Within PBEsol, magnesium at the Σ13 (431)[-111] symmetric tilt boundary of face-centered cubic Cu (1 solute atom per 0.98 nm²) (remark: only its sign in r2SCAN was checked against measurements) is found to have a solute-induced change in the work of separation per solute atom in the Rice-Wang model, solute staying where cleavage leaves it (negative = embrittling) of 0.02 eV. Within r2SCAN, Cr at the Σ5 symmetric tilt grain boundary with [001] tilt axis and (210) GB plane in bcc Mo (1 solute atom per 0.89 nm²) (remark: only its sign was checked against measurements; the fracture surfaces are metastable) is found to have a solute-induced change in the work of separation per solute atom in the Rice-Wang model, lowest-energy site on either fracture surface (negative = embrittling) of -0.56 eV and a change in work of separation per area, solute in the most favourable surface site on either side of the fracture of -0.10 J m⁻².